Computed values

According to r²SCAN-D4//ωB97X-D3(BJ), the reactant complex of the gas-phase protolysis MoO2(acac)2 + CH3OH → MoO2(CH3O)(acac) + Hacac (singlet; Hacac: acetylacetone (enol), acac: acetylacetonate) (remark: not checked against measurements) has a ΔH_298 with respect to the isolated reactants of -35.9 kJ/mol.
At the PW6B95-D3(BJ)//ωB97X-D3(BJ) level, the pre-reaction complex of the gas-phase ligand exchange SiH3OCH3 + AlH3 → SiH4 + AlH2(CH3O) (multiplicity = 1) (remark: not checked against measurements) shows a ΔH_298 with respect to the isolated reactants of -88.1 kJ/mol.
At the ωB97M-V//ωB97X-D3(BJ) level, the reactant complex of the protolysis reaction Sn(N(CH3)2)4 + CH3OH → Sn(N(CH3)2)3(CH3O) + HN(CH3)2 in the gas phase (multiplicity = 1) (remark: not checked against measurements) shows a ΔH_298 with respect to the isolated reactants of -30.9 kJ/mol.
At the r²SCAN-D4//ωB97X-D3(BJ) level, an intermediate of the gas-phase reaction MoOF4 + Si(OSiH3)3 → MoF4 + Si(O)(OSiH3)3 (doublet, with both the old and the new bonds; second reactant: a molecular model of an E′ centre, which is a threefold Si with an unpaired electron; surface modeled: silica) (remark: not checked against measurements) shows a ΔH_298 with respect to the isolated reactants of -247.3 kJ/mol.
At the r²SCAN-D4//ωB97X-D3(BJ) level, the product complex of the gas-phase ligand exchange MoO2(acac)2 + Zn(C2H5)2 → MoO2(C2H5)(acac) + Zn(C2H5)(acac) (singlet; acac: acetylacetonate) (remark: not checked against measurements) shows a ΔH_298 with respect to the isolated reactants of -100.6 kJ/mol.
According to r²SCAN-D4//ωB97X-D3(BJ), an intermediate of the gas-phase ligand exchange Pt(CH2CHCH2)2 + SiH3N(CH3)2 → Pt(CH2CHCH2)(N(CH3)2) + SiH3CH2CHCH2 (spin singlet, original and newly formed bonds coexisting) (remark: not checked against measurements) has a ΔH_298 with respect to the isolated reactants of 40.9 kJ/mol.
At the PBE0-D3(BJ)//ωB97X-D3(BJ) level, the exit-channel complex of the gas-phase Co(CH2CHCH2)(CO)3 + Al(C2H5)3 → Co(C2H5)(CO)3 + Al(CH2CHCH2)(C2H5)2 ligand exchange (multiplicity = 1) (remark: not checked against measurements) shows a ΔH_298 with respect to the isolated reactants of 19.7 kJ/mol.
At the ωB97M-V//ωB97X-D3(BJ) level, an intermediate of the gas-phase reaction Hf(CH3)2Cp2 + SiCl(OSiH3)3 → Hf(CH3)2CpCl + Si(OSiH3)3(cyclo[CHCHCHCHCH]) (singlet, whose only reacting bonds are the old Hf-C and the new Si-C; second reactant: a molecular model of a chloride; surface modeled: silica) (remark: not checked against measurements) shows a ΔH_298 with respect to the isolated reactants of 127.6 kJ/mol.
At the r²SCAN-D4//ωB97X-D3(BJ) level, the product complex for the gas-phase abstraction reaction B(CH3)3 + NH2 → B(CH2)(CH3)2 + NH3 (spin multiplicity 2) (remark: not checked against measurements) shows a ΔH_298 with respect to the isolated reactants of -87.7 kJ/mol.
At the PW6B95-D3(BJ)//ωB97X-D3(BJ) level, the reactant complex of the gas-phase oxidative addition IrCl(CO)2 + HI → IrHClI(CO)2 (singlet) (remark: not checked against measurements) shows a ΔH_298 with respect to the isolated reactants of -69.7 kJ/mol.
At the PBE0-D3(BJ)//ωB97X-D3(BJ) level, an intermediate of the gas-phase ligand exchange AlH(CH3)2 + Al(N(CH3)2)3 → AlH(N(CH3)2)(CH3) + Al(N(CH3)2)2(CH3) (singlet, with both the old and the new bonds) (remark: not checked against measurements) shows a ΔH_298 with respect to the isolated reactants of -152.8 kJ/mol.
According to ωB97M-V//ωB97X-D3(BJ), the pre-reaction complex of the gas-phase ligand exchange GaF3 + SiH(CH3)3 → GaHF2 + SiF(CH3)3 (multiplicity = 1) (remark: not checked against measurements) has a ΔH_298 with respect to the isolated reactants of -67.2 kJ/mol.
At the PBE0-D3(BJ)//ωB97X-D3(BJ) (ωB97X-V for some structures) level, an intermediate minimum on the potential energy surface for the gas-phase ligand exchange WO(CH3)2F2 + Al(CH3)3 → WO(CH3)3F + Al(CH3)2F (spin singlet, original and newly formed bonds coexisting) (remark: not checked against measurements) shows a ΔH_298 with respect to the isolated reactants of -93.7 kJ/mol.
At the PBE0-D3(BJ)//ωB97X-D3(BJ) level, the encounter complex in the gas-phase protolytic reaction of RhF6 with H2O2 yielding Rh(OOH)F5 and HF (total spin 3/2) (remark: not checked against measurements) shows a ΔH_298 with respect to the isolated reactants of -224.1 kJ/mol.
According to PBE0-D3(BJ)//ωB97X-D3(BJ), the reactant complex of the gas-phase abstraction Rh(EtCp)(CO)2 + CH3 → Rh(cyclo[C(CH2CH2)CHCHCHCH])(CO)2 + CH4 (doublet) (remark: not checked against measurements) has a ΔH_298 with respect to the isolated reactants of -4.0 kJ/mol.
At the r²SCAN-D4//ωB97X-D3(BJ) level, the encounter complex in the gas-phase protolytic reaction of RhF6 with HCl yielding RhClF5 and HF (total spin 3/2) (remark: not checked against measurements) shows a ΔH_298 with respect to the isolated reactants of 43.7 kJ/mol.